Simulation summary

- cubic Rh in Fm-3m, interstitial S (S_i) diffusion, exposed to H2S and H2 at 1 bar each, extrapolated from infinite dilution, ignoring compound formation: RPBE + harmonic transition-state theory on rescaled r2SCAN geometries and vibrations (remark: not checked against measurements; the small cell strains the saddle, raising its energy) common logarithm of the permeability coefficient in atoms per metre per second at 100 °C -32.0, common logarithm of the permeability coefficient in atoms per metre per second at 400 °C -9.0, common logarithm of the permeability coefficient in atoms per metre per second at 800 °C 1.8
- hexagonal palladium silicide Pd2Si in P-62m, interstitial F (F_i) diffusion, along the [001] axis of most rapid transport, exposed to HF and H2 at 1 bar each, treated as a dilute solid solution with no compound precipitation: r2SCAN + harmonic transition-state theory (remark: not checked against measurements) common logarithm of the permeability coefficient in atoms per metre per second at 100 °C -20.3, common logarithm of the permeability coefficient in atoms per metre per second at 400 °C -3.3, common logarithm of the permeability coefficient in atoms per metre per second at 800 °C 4.7
- Mo in Im-3m, Br migration by the interstitial mechanism, under 1 bar of Br2, as if the solution stayed dilute and no compound formed: r2SCAN + harmonic transition-state theory (remark: not checked against measurements; the small cell strains the interstitial, raising its energy; the small cell strains the saddle, raising its energy; rough, as the barrier is comparable to kT) common logarithm of the permeability coefficient in atoms per metre per second at 100 °C -100.7, common logarithm of the permeability coefficient in atoms per metre per second at 400 °C -48.3, common logarithm of the permeability coefficient in atoms per metre per second at 800 °C -24.0
- cubic ruthenium silicide RuSi in Pm-3m, interstitial F (F_i) diffusion, P_F2 = 1 bar, hypothetical dilute solution with compound formation suppressed: PBEsol + harmonic transition-state theory on rescaled r2SCAN geometries and vibrations (remark: not checked against measurements) common logarithm of the permeability coefficient in atoms per metre per second at 100 °C -24.5, common logarithm of the permeability coefficient in atoms per metre per second at 400 °C -5.4, common logarithm of the permeability coefficient in atoms per metre per second at 800 °C 3.4
- hexagonal Ru in P63/mmc, interstitial P (P_i) diffusion, ∥ [001] (fastest axis), P_P2 = 1 bar, hypothetical dilute solid solution with no compound formed: PBEsol + harmonic transition-state theory on rescaled r2SCAN geometries and vibrations (remark: not checked against measurements; the small cell strains the interstitial, raising its energy; the small cell strains the saddle, raising its energy) common logarithm of the permeability coefficient in atoms per metre per second at 100 °C -27.9, common logarithm of the permeability coefficient in atoms per metre per second at 400 °C -7.8, common logarithm of the permeability coefficient in atoms per metre per second at 800 °C 1.6
- cubic CoAl intermetallic in Pm-3m, interstitial Cl (Cl_i) diffusion, P_Cl2 = 1 bar, hypothetical dilute solution with compound formation suppressed: PBEsol + harmonic transition-state theory on rescaled r2SCAN geometries and vibrations (remark: not checked against measurements; run without spin, though r2SCAN would give the crystal moments; the small cell strains the interstitial, raising its energy; the small cell strains the saddle, raising its energy) common logarithm of the permeability coefficient in atoms per metre per second at 100 °C -77.7, common logarithm of the permeability coefficient in atoms per metre per second at 400 °C -35.2, common logarithm of the permeability coefficient in atoms per metre per second at 800 °C -15.5
- hexagonal tantalum nitride TaN in P-6m2, interstitial O (O_i) diffusion, along the [001] axis of most rapid transport, exposed to H2O and H2 at 1 bar each, treated as a dilute solid solution with no compound precipitation: PBEsol + harmonic transition-state theory on rescaled r2SCAN geometries and vibrations (remark: not checked against measurements; a lower path may have been missed) common logarithm of the permeability coefficient in atoms per metre per second at 100 °C -65.6, common logarithm of the permeability coefficient in atoms per metre per second at 400 °C -27.3, common logarithm of the permeability coefficient in atoms per metre per second at 800 °C -9.5
- tetragonal Ru2Al3 intermetallic in I4/mmm, interstitial O (O_i) diffusion, fastest direction, in the (001) plane, at 1 bar O2, assuming a dilute solution and no compound formation: PBEsol + harmonic transition-state theory on rescaled r2SCAN geometries and vibrations (remark: not checked against measurements; beyond the dilute limit, so only a formal value) common logarithm of the permeability coefficient in atoms per metre per second at 100 °C 29.4, common logarithm of the permeability coefficient in atoms per metre per second at 400 °C 24.2, common logarithm of the permeability coefficient in atoms per metre per second at 800 °C 21.9
- cubic W in Pm-3n, interstitial O (O_i) diffusion, exposed to H2O and H2 at 1 bar each, extrapolated from infinite dilution, ignoring compound formation: r2SCAN+rVV10 + harmonic transition-state theory on rescaled r2SCAN geometries and vibrations (remark: the same calculation in r2SCAN missed its lab check on diffusivities) common logarithm of the permeability coefficient in atoms per metre per second at 100 °C -21.3, common logarithm of the permeability coefficient in atoms per metre per second at 400 °C -2.9, common logarithm of the permeability coefficient in atoms per metre per second at 800 °C 5.8
- cubic titanium nitride TiN in Fm-3m, interstitial S (S_i) diffusion, at rest S takes a site of N and pushes that atom out, under 1 bar of S2, as if the solution stayed dilute and no compound formed: r2SCAN + harmonic transition-state theory (remark: not checked against measurements; the small cell strains the interstitial, raising its energy; the small cell strains the saddle, raising its energy) common logarithm of the permeability coefficient in atoms per metre per second at 100 °C -113.6, common logarithm of the permeability coefficient in atoms per metre per second at 400 °C -55.1, common logarithm of the permeability coefficient in atoms per metre per second at 800 °C -27.9
- cubic Al3Sc intermetallic in Pm-3m, interstitial F (F_i) diffusion, exposed to HF and H2 at 1 bar each, extrapolated from infinite dilution, ignoring compound formation: PBEsol + harmonic transition-state theory on rescaled r2SCAN geometries and vibrations (remark: not checked against measurements) common logarithm of the permeability coefficient in atoms per metre per second at 100 °C 0.0, common logarithm of the permeability coefficient in atoms per metre per second at 400 °C 8.2, common logarithm of the permeability coefficient in atoms per metre per second at 800 °C 12.0
- cubic RuAl intermetallic in Pm-3m, interstitial P (P_i) diffusion, P_P2 = 1 bar, hypothetical dilute solution with compound formation suppressed: RPBE + harmonic transition-state theory on rescaled r2SCAN geometries and vibrations (remark: not checked against measurements) common logarithm of the permeability coefficient in atoms per metre per second at 100 °C -14.7, common logarithm of the permeability coefficient in atoms per metre per second at 400 °C -0.4, common logarithm of the permeability coefficient in atoms per metre per second at 800 °C 6.3
- cubic Pd in Fm-3m, interstitial N (N_i) diffusion, P_N2 = 1 bar, hypothetical dilute solution with compound formation suppressed: r2SCAN + harmonic transition-state theory (remark: this method missed its lab check on diffusivities; run without spin, though r2SCAN would give the crystal moments) common logarithm of the permeability coefficient in atoms per metre per second at 100 °C -12.4, common logarithm of the permeability coefficient in atoms per metre per second at 400 °C 1.2, common logarithm of the permeability coefficient in atoms per metre per second at 800 °C 7.6
- tetragonal CuAl2 intermetallic in I4/mcm, interstitial F (F_i) diffusion, along the [001] axis of most rapid transport, exposed to HF and H2 at 1 bar each, treated as a dilute solid solution with no compound precipitation: r2SCAN+rVV10 + harmonic transition-state theory on rescaled r2SCAN geometries and vibrations (remark: not checked against measurements; beyond the dilute limit, so only a formal value) common logarithm of the permeability coefficient in atoms per metre per second at 100 °C 20.3, common logarithm of the permeability coefficient in atoms per metre per second at 400 °C 19.2
- RhAl in Pm-3m, N migration by the interstitial mechanism, under 1 bar each of NH3 and H2, as if the solution stayed dilute and no compound formed: RPBE + harmonic transition-state theory on rescaled r2SCAN geometries and vibrations (remark: not checked against measurements) common logarithm of the permeability coefficient in atoms per metre per second at 100 °C -26.1, common logarithm of the permeability coefficient in atoms per metre per second at 400 °C -3.9, common logarithm of the permeability coefficient in atoms per metre per second at 800 °C 6.6
- Mo3Al in Pm-3n, H migration by the interstitial mechanism, no tunneling, under 1 bar of H2, as if the solution stayed dilute and no compound formed: RPBE + harmonic transition-state theory on rescaled r2SCAN geometries and vibrations (remark: not checked against measurements) common logarithm of the permeability coefficient in atoms per metre per second at 100 °C 6.1, common logarithm of the permeability coefficient in atoms per metre per second at 400 °C 11.9, common logarithm of the permeability coefficient in atoms per metre per second at 800 °C 14.5